Calculated properties

orthorhombic Ho₂Rh₃Ge₅ (#72) by r²SCAN → reflectivity at 450 nm 43 %, reflectivity at 550 nm 43 %, reflectivity at 633 nm 45 %, reflectivity at 650 nm 45 %
Sr2Ni4GeAs3 (P-4m2) by r²SCAN → distance between the nearest nickel and arsenic atoms 2.40 Å, distance between the nearest nickel and germanium atoms 2.40 Å, distance between the nearest strontium and arsenic atoms 3.19 Å
gillespite-type CaCrSi₄O₁₀ by r²SCAN+U → m_e* in the ab plane 0.69 m0, effective mass of electrons along the crystallographic c axis 0.66 m0
orthorhombic Ca₂Ir₃In₉ (#63) by r²SCAN → partial DOS of Ca 3d states at E_F per eV and Ca atom 0.41, partial DOS of Ir 5d states at E_F per eV and Ir atom 0.45, partial DOS of In 5s states at E_F per eV and In atom 0.047, partial DOS of In 5p states at E_F per eV and In atom 0.29
orthorhombic Sr₃Au₉Ge₂ (#58) by r²SCAN → ⟨V_Bader⟩(Sr) 17.7 Å^3, ⟨V_Bader⟩(Au) 23.8 Å^3, ⟨V_Bader⟩(Ge) 17.6 Å^3
CaPd3V4O12 (R-3) by r²SCAN+U → product of resistivity and electron mean free path along the least favourable axis 917 ×10⁻¹⁶ Ω m², current spin polarisation P 97 %
orthorhombic V₂Rh₃Cu (#65) by r²SCAN → partial DOS of V 3d states at E_F per eV and V atom 0.92, partial DOS of Rh 4d states at E_F per eV and Rh atom 0.40, partial DOS of Cu 3d states at E_F per eV and Cu atom 0.15
monoclinic Rb₂PbHgO₄ (#5) by r²SCAN → electron density-of-states effective mass 0.64 m0, effective density of states in the conduction band at 300 K 1.3e+19 cm⁻³, ΔE to next CB 3.03 eV, effective hole mass 3.1 m0, valence band DOS mass 4.5 m0, N_v at 300 K 2.4e+20 cm⁻³